Nb3 Ru5 Ti2 (space group No. 123), under 2.5 GPa | SOGGA | calculated VBM–CBM gap 0.00 eV